First-principles data

Co₁₃Cu₃ (Amm2); r2SCAN; density: 9.15 g/cm³; energy above competing phases: 96 meV/atom; cohesive energy: 4.47 eV/atom; states at Fermi level: 0.76 per eV per atom
CuVP₂S₆ (P1); r2SCAN+rVV10; density: 3.18 g/cm³; cohesive energy: 4.00 eV/atom
TbCu(SO₄)(OH)₃ (Pnma); r2SCAN+U; density: 4.46 g/cm³; energy above competing phases: -2 meV/atom
Ca3Ni7B2 (R-3m); r2SCAN; density: 5.80 g/cm³; energy above competing phases: -31 meV/atom; cohesive energy: 4.57 eV/atom; states at Fermi level: 0.21 per eV per atom
Mn13Ge2 (P-1); r2SCAN; density: 6.43 g/cm³; energy above competing phases: 51 meV/atom; cohesive energy: 3.35 eV/atom; states at Fermi level: 0.52 per eV per atom
NaCa₂Cl₅ (Cmcm); r2SCAN; density: 1.92 g/cm³; energy above competing phases: 31 meV/atom; cohesive energy: 4.02 eV/atom
IrCu₃ (Pnma); r2SCAN; density: 12.89 g/cm³; energy above competing phases: 29 meV/atom; cohesive energy: 4.66 eV/atom; states at Fermi level: 0.41 per eV per atom
spinel manganese chromite; r2SCAN+U; density: 4.91 g/cm³; vs observed: density = 4.952 g/cm³ (spinel, X-ray)